Computed values

With r2SCAN, we obtain for NaCa₃Mn₈Si₈ in P4/mmm a net magnetic moment μ of 0.00 Bohr magnetons per atom.
Calculations on TiV₂O₅ in P1̄ with r²SCAN+U yield a heat of formation of -2.78 eV atom⁻¹.